compound  system  functional  remark  result
elementary step CHCHCCH* + * → CHCHCC* + H* on Cu(111)  -  rev-vdW-DF2  not checked against measurements  ΔE$_{rxn}$ (species adsorbed separately) 0.37 eV
hydrogenated amorphous silicon carbon nitride (SiCN:H) with 21 at.% H (model composition Si$_{46}$N$_{32}$C$_{26}$H$_{28}$)  reaction Si-C + NH3 → Si-NH2 + H-C of one molecule with one Si-C bond, local environment of one typical 1.91 Å bond: 2 N and 2 C around the attacked Si, 4 Si around the leaving C, whose remaining bonds make 98°, 118° and 137° with that bond  r²SCAN+rVV10  this method missed its lab check on reaction energies; the glass is a bond-switching model; other bonds change too; this glass's gap and easiest reactions may be those of defects  product-state energy with the free molecule plus empty glass as the zero of energy (negative = more stable) 0.82 eV
elementary step cyclo[C(CH$_{2}$CH$_{3}$)CH$_{2}$CH$_{2}$CHCHCH]* → cyclo[C(CH$_{2}$CH$_{3}$)CH$_{2}$CHCHCHCH]* + H* on the Mo(111) surface  -  optB88-vdW//rev-vdW-DF2  not checked against measurements  ΔE$_{rxn}$ (species adsorbed separately) -0.21 eV
elementary step Al(CH$_{3}$)Cl$_{2}$* + * → Al(CH$_{3}$)Cl* + Cl* on Ni(111)  -  optB88-vdW//rev-vdW-DF2  this method puts whole depositions too far uphill; a bond is so stretched that an adsorbate may be little more than its pieces  ΔE$_{rxn}$ (species adsorbed separately) -0.16 eV
OH/NH-covered β-Si$_{3}$N$_{4}$(0001), with 6.0 OH nm⁻² and 6.0 NH nm⁻²  reaction OH* + EtOH → OEt* + H2O (EtOH = ethanol), slab cell with a surface area of 1.50 nm²  r²SCAN+rVV10  not checked against measurements; the slab has a lower form  adsorbed-product state energy with respect to the isolated reactants -0.63 eV; reaction energy between isolated reactants and isolated products -0.08 eV; by-product desorption energy 0.55 eV
clean GaAs(110)  reaction Mg (adatom) + Ga (top layer) → Mg (top layer) + Ga (adatom) (an adatom's exchange into the top layer), 1.35 nm² cell  r²SCAN+rVV10  not checked against measurements  reaction energy (negative = exothermic) 0.24 eV; best-site reaction energy to the product, among the sites sampled -0.40 eV
the reaction AlH(CH3O)* → AlH* + CH3O* on Al-terminated Al3Ta(110)  -  optB88-vdW//rev-vdW-DF2  this method puts whole depositions too far uphill  ΔE$_{rxn}$ (species adsorbed separately) 0.63 eV
FSG dielectric (SiOF) with [F] = 7 at.% (Si$_{36}$F$_{8}$O$_{68}$)  reaction Si-O + H2 → Si-H + H-O of one molecule with one Si-O bond, for one representative 1.62 Å Si–O bond, attacked Si coordinated by 4 O, leaving O by 2 Si, Si–O–Si angle 128°  r²SCAN+rVV10  this method missed its lab check on reaction energies; the glass is a bond-switching model  product-state energy with the free molecule plus empty glass as the zero of energy (negative = more stable) 1.24 eV